Calculated properties

chalcopyrite lithium indium selenide [I4̄2d], (110) facet / RPBE (remark: on (110), C next to Se, O to In and Li) / dissociation barrier of adsorbed CO₂ (RPBE) 2.31 eV / RPBE activation energy for CO₂ dissociation from the gas phase 2.154 eV / RPBE energy of CO₂ fragments coadsorbed on neighboring sites 1.89 eV / E_TS for CO₂ dissociation in RPBE 2.15 eV
Ag₂Al₂La [P4/nmm] / r²SCAN / modulus of rigidity 34 GPa / elastic modulus 90 GPa
Co₂SiZn [Fm3̄m] / PBEsol / mean E_vac for a set of vacancies 0.50 eV
AsBe₂P₃Sn₂ [C2], (101) facet / r2SCAN+rVV10 / surface energy γ 1.12 J/m^2
AlTeTm₂ [Cmcm], neutral missing Al atom, Al-rich limit / r2SCAN+rVV10 / ΔE_f 2.58 eV
Al₂Co₃Si [P4/mmm], (103) facet / r²SCAN / r2SCAN E_ads(H₂O, molecular) -0.35 eV
Pb₃₁Se₃₂V [Pm3̄m] / LDA / net spin moment 0.04 μB/atom
Bi₈NiO₂₈Si₇ [P1] / r²SCAN / modulus of rigidity 41 GPa / elastic modulus 103 GPa
IrNi₃Sc₂ [R3̄m], (101̄4) facet, spin-paired calculation / r²SCAN / surface energy γ 2.15 J/m^2
chalcopyrite cadmium tin phosphide, (001) facet / the study of adsorption in HSE06+D4 (starting from r2SCAN+rVV10's structures) / energy of adsorption of CO from the D4-corrected HSE06 hybrid functional -0.32 eV
In₈Li₂Ni [P4/mmm] / r²SCAN / net spin moment 0.00 μB/atom
CaCu₆O₈ [Fm3̄m] / r²SCAN / mean atomic volume 12.8 Å3/atom
AlAsSZn [Pmn2₁] / r2SCAN+rVV10 / formation energy from the elements -0.79 eV atom⁻¹
AgIn₃P₂Te₂ [Cm] / HSE06 / calculated bandgap energy 0.12 eV
Pb₃Se₄Tl [Cmmm] / r2SCAN+rVV10 / formation energy from the elements -0.57 eV atom⁻¹
CdMg₂S₃ [Cc] / r2SCAN+rVV10, without spin-orbit coupling, over all directions / effective mass of electrons 0.27 mₑ
HfO₂₈Si₈Ti₇ [C2] / r2SCAN+U (remark: the magnetic order is undecided) / net spin moment 0.05 μB/atom
Al₂SiTe [I4̄2d] / an optimally tuned hybrid (PBE-based) / tuned short-range Fock exchange fraction α 23.6 % / spread of the WF selected for tuning 3.99 Å²
Sm2Fe4Co13 [C2/m] / r²SCAN / mean atomic volume 13.0 Å3/atom
LaOSbZn [P4/nmm] / r2SCAN+rVV10 / formation energy from the elements -1.96 eV atom⁻¹
Cu₂HgIn₂S₅ [Cm], Ge substitutional on Cu / a hydrogen-like model (on r2SCAN's band mass) (remark: a hydrogen-like estimate) / donor ionization energy ΔE_D from the conduction band edge 0.01 eV
AgAlS₄Sn [P4₃22] / HSE06 / calculated bandgap energy 1.81 eV
Cd₃Hg₈MoTe₁₂ [P1] / r2SCAN+rVV10 / formation energy from the elements -0.15 eV atom⁻¹
CuFe₄₇Ge₁₆ [I4/mmm] / r²SCAN / mean atomic volume 12.3 Å3/atom
Hf2Bi [I4/mmm] / r²SCAN / mean atomic volume 23.6 Å3/atom
K₂Nb₅O₉ [P4/mmm], (001) facet / r²SCAN / surface energy γ 0.95 J/m^2
Al₃Ca₂Ge [R3̄m], (022̄1) facet / r²SCAN / electron work function 3.53 eV
Ca₄HfN₄ [P1̄] / r2SCAN+rVV10 / crystal density 4.38 g/cm³ / E_compound − E_competing phases -5 meV/atom / cohesive energy 5.26 eV atom⁻¹
Ca3CoMnO6 [C2/c], (010) surface / r2SCAN+U+rVV10 / ionization energy 3.53 eV
IScSi [P3̄m1] / r2SCAN+rVV10 / calculated bandgap energy 0.00 eV
Au₅Sr [P6/mmm], (112̄0) facet / r²SCAN / surface energy γ 0.85 J/m^2
β-strontium orthosilicate [P2₁/c] / HSE06 / calculated minimum vertical gap between the valence and conduction bands 6.47 eV